Relaxed structures from a DFT study of interstitial O at the Sb core of the 90° Shockley partial in GaSb (F-43m)

They can include metastable forms and reference structures, such as a clean host or a free molecule. Learned potentials proposed many of the starting structures, and made any amorphous part.

The defect in the dipole's cell (Ga288OSb288, charge -2), relaxed in r2SCAN:
577
Lattice="21.2393 -21.3152 0.0118 23.7565 21.3152 -0.032 0 0 17.3492" pbc="T T T"
Sb 22.112 -18.212 0.012
Ga 24.586 -17.31 0.012
Sb 24.484 -14.653 0.009
Ga 19.458 -13.77 0.008
Ga 26.95 -13.716 0.004
Sb 11.874 -11.12 0.011
Sb 19.435 -11.105 0.008
Sb 26.923 -11.073 0.003
Ga 21.946 -10.216 0.007
Sb 21.987 -7.556 0.011
Sb 29.436 -7.556 0
Ga 16.983 -6.658 0.001
Ga 24.495 -6.658 0.007
Ga 31.929 -6.699 0.012
Ga 9.309 -6.622 0.013
Sb 31.994 -4.05 0.031
Sb 9.22 -3.956 0.018
Sb 17.109 -3.995 -0.002
Sb 24.617 -4 0.012
Ga 4.16 -3.101 0.017
Ga 19.661 -3.119 0.005
Ga 27.125 -3.09 0.004
Sb 20.01 -0.471 0.006
Sb 27.433 -0.441 0.007
Ga 1.258 0.448 0.046
Ga 22.524 0.448 -0.007
Sb 22.847 3.096 0.003
Sb 30.389 3.1 0.001
Sb 15.513 3.231 0.001
Ga 32.991 3.91 0.01
Ga 17.993 4.047 0.003
Ga 25.371 4.006 0.005
Sb 33.062 6.606 0.018
Sb 18.067 6.678 0.003
Sb 25.496 6.664 0.001
Ga 35.603 7.49 -0.023
Ga 20.552 7.555 -0.002
Ga 28.018 7.552 0.005
Sb 20.581 10.199 -0.003
Sb 28.061 10.216 -0.004
Ga 15.614 11.044 0.016
Ga 23.066 11.102 -0.009
Ga 30.579 11.105 0.003
Sb 15.598 13.678 0.041
Sb 23.034 13.755 -0.013
Sb 30.558 13.774 -0.01
Ga 18.08 14.545 -0.013
Ga 25.523 14.654 -0.015
Sb 25.425 17.31 -0.02
Ga 20.428 18.172 -0.015
Ga 34.532 -3.405 0.095
Sb 3.795 -0.445 0.107
Ga 8.604 0.43 0.078
Ga 14.947 0.671 0.346
Sb 35.001 -0.875 0.903
Ga 12.659 0.662 1.343
Sb 37.731 -0.657 1.919
Sb 13.234 -3.866 2.003
Sb 11.871 3.153 2.025
Sb 30.629 -11.092 2.146
Ga 13.178 -6.557 2.092
Ga 15.863 -3.053 2.146
Sb 31.055 -0.481 2.146
Ga 42.535 0.463 2.136
Ga 36.902 3.807 2.136
Ga 7.026 4.057 2.123
Ga 14.282 4.145 2.134
Sb 36.866 6.532 2.139
Ga 9.415 7.596 2.097
Sb 21.679 17.28 2.149
Ga 24.141 18.192 2.148
Sb 18.361 -18.206 2.161
Ga 20.853 -17.305 2.176
Sb 20.739 -14.651 2.173
Sb 28.187 -14.619 2.155
Ga 15.637 -13.823 2.171
Ga 23.233 -13.762 2.173
Sb 15.643 -11.128 2.166
Sb 23.198 -11.106 2.172
Ga 33.131 -10.279 2.16
Ga 10.623 -10.172 2.184
Ga 18.167 -10.224 2.179
Ga 25.689 -10.204 2.174
Sb 33.122 -7.653 2.167
Sb 25.72 -7.552 2.175
Sb 10.639 -7.471 2.175
Sb 18.212 -7.548 2.188
Ga 20.74 -6.669 2.182
Ga 28.216 -6.667 2.167
Sb 5.467 -3.963 2.194
Sb 20.867 -4.006 2.192
Sb 28.314 -4.013 2.169
Ga 38.056 -3.276 2.158
Ga 23.394 -3.102 2.179
Ga 30.809 -3.135 2.195
Ga 7.974 -3.019 2.231
Sb 16.412 -0.437 2.247
Sb 23.679 -0.448 2.191
Ga 18.904 0.435 2.208
Ga 26.205 0.468 2.162
Sb 34.252 2.947 2.194
Sb 4.591 3.101 2.171
Sb 19.144 3.09 2.174
Sb 26.605 3.111 2.177
Ga 21.64 3.991 2.176
Ga 29.171 3.989 2.189
Sb 21.762 6.646 2.168
Sb 29.277 6.66 2.176
Sb 14.348 6.756 2.167
Ga 31.825 7.519 2.193
Ga 16.846 7.552 2.171
Ga 24.26 7.557 2.169
Sb 16.861 10.182 2.178
Sb 24.307 10.216 2.164
Sb 31.861 10.211 2.172
Ga 19.341 11.068 2.171
Ga 26.811 11.119 2.163
Sb 19.311 13.708 2.169
Sb 26.794 13.78 2.158
Ga 21.778 14.63 2.157
Ga 29.301 14.688 2.162
Sb 23.798 20.849 2.162
Ga 35.609 -6.834 2.257
Ga 5.098 0.46 2.257
Sb 35.602 -4.198 2.359
Sb 7.687 -0.355 2.419
Ga 33.517 0.387 2.673
Sb 12.672 -0.382 3.874
Ga 12.088 -2.978 4.227
Ga 38.716 0.431 4.199
Ga 10.667 4.111 4.224
Sb 22.113 -18.207 4.347
Sb 16.96 -14.665 4.337
Sb 24.473 -14.659 4.344
Ga 19.47 -13.773 4.342
Ga 26.952 -13.768 4.338
Sb 11.88 -11.121 4.345
Sb 19.444 -11.11 4.342
Sb 26.905 -11.123 4.339
Ga 29.388 -10.25 4.323
Ga 14.391 -10.173 4.325
Ga 21.952 -10.223 4.342
Sb 21.992 -7.563 4.344
Sb 29.384 -7.619 4.336
Sb 14.413 -7.476 4.301
Ga 31.885 -6.843 4.337
Ga 24.495 -6.661 4.342
Sb 31.876 -4.229 4.339
Sb 24.616 -4.006 4.341
Ga 4.126 -3.11 4.349
Ga 27.122 -3.106 4.337
Sb 27.374 -0.451 4.338
Sb 41.28 -0.47 4.255
Ga 29.873 0.435 4.295
Ga 1.254 0.457 4.337
Sb 15.429 3.097 4.28
Sb 22.853 3.097 4.346
Sb 38.309 3.073 4.297
Sb 8.201 3.229 4.327
Ga 17.918 3.971 4.336
Ga 25.375 4.01 4.342
Ga 40.827 3.987 4.298
Sb 18.035 6.623 4.336
Sb 10.652 6.739 4.252
Sb 25.507 6.673 4.336
Ga 20.524 7.518 4.336
Ga 35.622 7.488 4.318
Ga 13.127 7.601 4.336
Ga 28.028 7.575 4.335
Sb 13.122 10.223 4.341
Sb 20.568 10.168 4.334
Sb 28.086 10.246 4.329
Ga 23.05 11.088 4.332
Ga 30.61 11.157 4.327
Sb 23.023 13.743 4.326
Sb 30.625 13.843 4.322
Ga 18.076 14.586 4.341
Ga 25.509 14.644 4.323
Sb 25.403 17.299 4.319
Ga 20.438 18.192 4.313
Ga 24.59 -17.309 4.351
Ga 16.959 -6.618 4.355
Ga 9.396 -6.501 4.354
Sb 39.249 -4.086 4.356
Sb 17.049 -3.945 4.368
Sb 9.424 -3.79 4.358
Ga 19.623 -3.097 4.359
Sb 3.766 -0.452 4.356
Sb 19.967 -0.449 4.441
Ga 15.156 0.424 4.397
Ga 22.505 0.448 4.392
Sb 30.425 3.06 4.36
Ga 33.067 3.866 4.389
Sb 33.084 6.575 4.372
Ga 15.628 11.021 4.356
Sb 15.623 13.645 4.389
Ga 34.298 -3.311 4.517
Ga 8.798 0.665 4.692
Sb 33.771 -0.726 5.085
Ga 11.078 0.654 5.696
Sb 31.146 -0.661 6.333
Sb 37.705 -0.507 6.413
Ga 42.501 0.446 6.445
Sb 11.815 3.145 6.373
Ga 9.423 7.577 6.442
Sb 18.346 -18.216 6.513
Ga 20.841 -17.318 6.518
Sb 20.73 -14.659 6.518
Sb 28.183 -14.612 6.524
Ga 15.697 -13.757 6.507
Ga 23.226 -13.774 6.517
Sb 15.674 -11.083 6.492
Sb 23.188 -11.116 6.515
Sb 30.632 -11.102 6.49
Ga 10.626 -10.178 6.514
Ga 18.194 -10.206 6.51
Ga 25.678 -10.221 6.507
Ga 33.12 -10.248 6.522
Sb 25.702 -7.572 6.513
Sb 33.116 -7.625 6.531
Sb 10.64 -7.478 6.518
Sb 18.235 -7.542 6.506
Ga 20.76 -6.665 6.513
Ga 28.195 -6.706 6.51
Ga 13.175 -6.561 6.492
Sb 28.257 -4.064 6.517
Sb 5.44 -3.993 6.505
Sb 20.888 -4.008 6.511
Sb 13.223 -3.868 6.484
Ga 30.747 -3.267 6.499
Ga 37.979 -3.172 6.491
Ga 23.416 -3.106 6.517
Ga 7.935 -3.047 6.505
Sb 23.747 -0.458 6.533
Ga 26.254 0.473 6.527
Sb 4.585 3.115 6.512
Sb 19.115 3.081 6.513
Sb 26.61 3.118 6.51
Ga 14.299 4.007 6.466
Ga 21.624 3.976 6.508
Ga 29.166 4.001 6.5
Ga 37.039 3.97 6.51
Ga 7.032 4.068 6.523
Sb 21.754 6.635 6.504
Sb 36.945 6.643 6.489
Sb 14.326 6.656 6.488
Sb 29.276 6.669 6.501
Ga 16.819 7.509 6.504
Ga 24.253 7.546 6.501
Ga 31.817 7.543 6.507
Sb 16.853 10.145 6.517
Sb 24.302 10.205 6.497
Sb 31.858 10.227 6.495
Ga 19.333 11.05 6.499
Ga 26.804 11.105 6.494
Sb 19.314 13.695 6.496
Sb 26.782 13.764 6.489
Ga 21.776 14.638 6.492
Ga 29.284 14.667 6.481
Sb 21.679 17.295 6.488
Ga 24.145 18.206 6.488
Sb 23.814 20.867 6.477
Ga 35.611 -6.816 6.557
Sb 35.588 -4.192 6.612
Ga 15.817 -3.013 6.562
Sb 7.345 -0.432 6.613
Ga 18.668 0.44 6.602
Ga 4.865 0.454 6.561
Sb 34.514 3.056 6.575
Sb 16.066 -0.352 6.75
Ga 35.272 0.486 6.855
Sb 11.077 -0.412 8.203
Sb 14.451 -7.522 8.64
Sb 39.225 -4.097 8.641
Ga 11.719 -3.005 8.552
Sb 27.544 -0.451 8.631
Sb 41.372 -0.474 8.643
Ga 38.856 0.383 8.616
Ga 30.131 0.452 8.629
Sb 30.467 3.099 8.638
Ga 10.68 4.091 8.562
Sb 10.643 6.718 8.612
Ga 18.067 14.579 8.649
Sb 22.106 -18.211 8.693
Ga 24.582 -17.312 8.69
Sb 16.961 -14.658 8.684
Sb 24.48 -14.654 8.687
Ga 19.469 -13.764 8.69
Ga 26.947 -13.718 8.681
Sb 11.884 -11.106 8.688
Sb 19.442 -11.098 8.687
Sb 26.919 -11.077 8.679
Ga 14.407 -10.202 8.667
Ga 21.952 -10.212 8.686
Ga 29.411 -10.203 8.659
Sb 21.992 -7.552 8.689
Sb 29.434 -7.561 8.677
Ga 16.99 -6.652 8.68
Ga 24.501 -6.656 8.688
Ga 31.927 -6.699 8.698
Ga 9.311 -6.62 8.686
Sb 31.981 -4.056 8.695
Sb 9.222 -3.955 8.692
Sb 17.115 -3.991 8.676
Sb 24.625 -3.996 8.693
Ga 4.162 -3.098 8.69
Ga 19.669 -3.114 8.688
Ga 27.138 -3.093 8.693
Sb 20.021 -0.467 8.691
Ga 1.243 0.448 8.717
Ga 22.541 0.445 8.689
Sb 38.326 3.032 8.674
Sb 8.263 3.11 8.661
Sb 22.847 3.094 8.678
Sb 15.51 3.231 8.677
Ga 33.075 3.923 8.688
Ga 17.989 4.047 8.68
Ga 25.368 4.005 8.674
Ga 40.82 3.99 8.668
Sb 33.089 6.617 8.661
Sb 18.065 6.677 8.679
Sb 25.495 6.664 8.671
Ga 35.629 7.508 8.663
Ga 13.126 7.566 8.653
Ga 20.55 7.552 8.671
Ga 28.015 7.553 8.668
Sb 13.122 10.195 8.666
Sb 20.583 10.195 8.668
Sb 28.061 10.217 8.664
Ga 15.621 11.022 8.681
Ga 23.066 11.105 8.664
Ga 30.575 11.118 8.658
Sb 15.609 13.647 8.703
Sb 23.036 13.758 8.66
Sb 30.557 13.783 8.655
Ga 25.524 14.659 8.659
Sb 25.429 17.314 8.653
Ga 20.419 18.181 8.652
Ga 34.486 -3.267 8.816
Sb 3.785 -0.444 8.778
Ga 8.606 0.431 8.754
Ga 14.944 0.672 9.024
Sb 34.968 -0.681 9.198
Ga 12.657 0.662 10.02
Sb 13.235 -3.863 10.678
Sb 37.58 -0.646 10.692
Sb 11.87 3.152 10.7
Sb 28.186 -14.617 10.832
Sb 15.649 -11.122 10.846
Sb 30.626 -11.087 10.826
Ga 33.12 -10.26 10.846
Ga 28.228 -6.653 10.847
Ga 13.18 -6.552 10.768
Ga 38.015 -3.256 10.823
Ga 15.864 -3.051 10.822
Ga 42.515 0.449 10.83
Ga 26.32 0.455 10.83
Sb 4.59 3.102 10.847
Sb 26.622 3.109 10.829
Ga 36.904 3.812 10.844
Ga 21.64 3.993 10.849
Ga 29.183 3.979 10.823
Ga 7.024 4.058 10.799
Ga 14.281 4.146 10.81
Sb 36.878 6.537 10.826
Sb 21.763 6.647 10.842
Sb 29.284 6.656 10.824
Sb 14.348 6.755 10.844
Ga 9.412 7.6 10.776
Ga 16.846 7.552 10.848
Ga 24.26 7.558 10.841
Ga 31.816 7.559 10.82
Sb 24.308 10.217 10.836
Sb 31.856 10.239 10.82
Ga 19.339 11.07 10.832
Ga 26.811 11.118 10.833
Sb 19.308 13.709 10.822
Sb 26.794 13.78 10.831
Ga 21.775 14.63 10.826
Ga 29.301 14.686 10.834
Sb 21.677 17.279 10.813
Ga 24.138 18.193 10.816
Sb 23.785 20.85 10.833
Sb 18.361 -18.215 10.864
Ga 20.85 -17.307 10.863
Sb 20.739 -14.652 10.856
Ga 15.642 -13.816 10.855
Ga 23.233 -13.76 10.853
Sb 23.203 -11.103 10.851
Ga 10.626 -10.165 10.858
Ga 18.172 -10.218 10.858
Ga 25.693 -10.197 10.853
Sb 33.118 -7.633 10.86
Sb 10.641 -7.466 10.85
Sb 18.219 -7.543 10.866
Sb 25.732 -7.545 10.854
Ga 35.616 -6.851 10.899
Ga 20.749 -6.663 10.861
Sb 5.466 -3.965 10.868
Sb 20.883 -4 10.871
Sb 28.341 -3.999 10.857
Ga 23.415 -3.096 10.865
Ga 30.844 -3.127 10.876
Ga 7.973 -3.02 10.905
Sb 31.15 -0.479 10.862
Sb 16.412 -0.435 10.922
Sb 23.756 -0.447 10.859
Ga 18.903 0.438 10.885
Ga 5.094 0.46 10.928
Sb 34.246 3.022 10.896
Sb 19.144 3.094 10.851
Sb 16.861 10.18 10.854
Sb 35.603 -4.247 10.971
Sb 7.685 -0.355 11.092
Ga 33.617 0.416 11.145
Sb 12.669 -0.383 12.549
Ga 12.085 -2.978 12.902
Ga 10.667 4.11 12.899
Sb 10.653 6.739 12.926
Sb 22.12 -18.206 13.027
Ga 24.595 -17.301 13.028
Sb 16.944 -14.692 13.018
Sb 24.483 -14.648 13.02
Ga 19.454 -13.783 13.022
Ga 26.961 -13.747 13.015
Sb 11.882 -11.114 13.021
Sb 19.441 -11.117 13.019
Sb 26.927 -11.095 13.016
Ga 14.391 -10.169 13.002
Ga 21.951 -10.222 13.02
Ga 29.409 -10.2 13.001
Sb 22.002 -7.56 13.021
Sb 29.433 -7.558 13.016
Sb 14.415 -7.473 12.977
Ga 31.925 -6.704 13.025
Ga 16.961 -6.616 13.031
Ga 24.508 -6.65 13.022
Ga 9.394 -6.501 13.029
Sb 31.998 -4.066 13.044
Sb 39.26 -4.115 12.99
Sb 24.648 -3.994 13.025
Sb 17.052 -3.943 13.043
Sb 9.421 -3.79 13.033
Ga 4.123 -3.115 13.023
Ga 19.627 -3.094 13.031
Ga 27.162 -3.084 13.032
Sb 3.765 -0.456 13.026
Sb 41.29 -0.489 12.959
Sb 27.487 -0.435 13.03
Ga 38.698 0.302 13.006
Ga 22.532 0.446 13.046
Ga 1.253 0.454 13.006
Sb 38.27 2.976 12.999
Sb 15.431 3.096 12.954
Sb 22.862 3.097 13.013
Sb 30.406 3.112 13.016
Sb 8.201 3.229 13.002
Ga 17.919 3.976 13.012
Ga 25.387 4.004 13.004
Ga 32.975 4.026 13.013
Ga 40.772 3.953 12.99
Sb 18.035 6.629 13.015
Sb 25.512 6.669 13.003
Sb 33.053 6.683 13.006
Ga 20.525 7.523 13.008
Ga 35.619 7.497 12.995
Ga 13.125 7.604 13.011
Ga 28.036 7.566 12.996
Sb 13.122 10.225 13.014
Sb 20.565 10.173 13.002
Sb 28.088 10.239 12.996
Ga 15.628 11.027 13.031
Ga 23.05 11.088 13.004
Ga 30.61 11.151 12.999
Sb 23.019 13.742 12.998
Sb 30.624 13.839 12.996
Ga 18.076 14.571 12.994
Ga 25.507 14.641 12.996
Sb 25.397 17.296 12.99
Ga 20.441 18.182 12.979
Ga 34.456 -3.165 13.105
Sb 34.978 -0.592 13.14
Sb 19.985 -0.447 13.106
Ga 15.153 0.424 13.07
Ga 30.021 0.462 13.058
Sb 15.618 13.645 13.053
Ga 8.796 0.663 13.366
Ga 11.076 0.653 14.37
Sb 11.816 3.144 15.047
Ga 42.534 0.429 15.12
Ga 14.301 4.005 15.139
Ga 9.425 7.583 15.115
Sb 18.344 -18.231 15.184
Ga 20.836 -17.319 15.192
Sb 20.734 -14.659 15.191
Sb 28.186 -14.608 15.197
Ga 15.64 -13.807 15.176
Ga 23.23 -13.764 15.191
Sb 15.65 -11.119 15.164
Sb 23.2 -11.105 15.19
Sb 30.636 -11.094 15.161
Ga 10.622 -10.176 15.19
Ga 18.174 -10.227 15.182
Ga 25.692 -10.195 15.181
Ga 33.12 -10.233 15.189
Sb 18.226 -7.558 15.179
Sb 33.123 -7.606 15.196
Sb 10.637 -7.478 15.194
Sb 25.734 -7.541 15.189
Ga 35.614 -6.794 15.225
Ga 20.752 -6.672 15.184
Ga 13.173 -6.561 15.167
Ga 28.231 -6.642 15.184
Sb 35.676 -4.178 15.218
Sb 5.437 -4 15.181
Sb 20.885 -4.013 15.182
Sb 28.356 -3.989 15.203
Sb 13.222 -3.868 15.157
Ga 38.11 -3.174 15.161
Ga 23.414 -3.107 15.185
Ga 30.856 -3.083 15.2
Ga 7.931 -3.049 15.18
Ga 15.815 -3.013 15.234
Sb 37.509 -0.63 15.153
Sb 23.751 -0.458 15.195
Sb 31.267 -0.453 15.214
Ga 4.862 0.452 15.233
Ga 26.26 0.471 15.181
Sb 4.59 3.115 15.186
Sb 19.12 3.082 15.185
Sb 26.603 3.119 15.184
Sb 34.244 3.107 15.151
Ga 36.891 3.835 15.156
Ga 21.632 3.979 15.177
Ga 29.15 4.015 15.179
Ga 7.035 4.071 15.196
Sb 21.757 6.639 15.177
Sb 36.882 6.552 15.161
Sb 14.328 6.654 15.158
Sb 29.269 6.679 15.178
Ga 16.817 7.52 15.183
Ga 24.26 7.542 15.173
Ga 31.809 7.552 15.197
Sb 16.848 10.159 15.199
Sb 24.303 10.202 15.17
Sb 31.853 10.233 15.179
Ga 19.333 11.049 15.172
Ga 26.808 11.097 15.168
Sb 19.311 13.689 15.162
Sb 26.781 13.758 15.162
Ga 21.774 14.632 15.168
Ga 29.284 14.657 15.16
Sb 21.675 17.285 15.16
Ga 24.141 18.199 15.163
Sb 23.838 20.863 15.159
Sb 7.342 -0.434 15.287
Ga 18.672 0.442 15.264
Ga 33.852 0.468 15.253
Sb 16.069 -0.352 15.418
Sb 11.076 -0.412 16.878
O 34.615 0.504 16.94
Ga 38.894 0.387 17.125
Ga 11.718 -3.006 17.227
Ga 10.681 4.091 17.234
Sb 16.947 -14.669 17.347
Ga 14.396 -10.214 17.337
Ga 29.414 -10.2 17.33
Sb 14.446 -7.531 17.312
Sb 39.251 -4.147 17.33
Sb 41.398 -0.483 17.312
Ga 29.957 0.464 17.293
Sb 38.289 3.006 17.311
Sb 8.264 3.11 17.334
Ga 40.787 3.98 17.316
Sb 10.645 6.718 17.282
Ga 13.129 7.562 17.321
Sb 13.125 10.191 17.327
